Calculated properties

1. α-aluminium oxide, magnesium-on-aluminum substitution, charge +1, spin 1, about C1 symmetry, nucleus: Al with 6 O at 1.83 to 1.99 Å, 6.31 Å from the atom with the most spin: r²SCAN on HSE06 geometries aluminum-27 nuclear quadrupole coupling eQV_zz/h -2.59 MHz, Voronoi atomic spin population ρ -0.007 electrons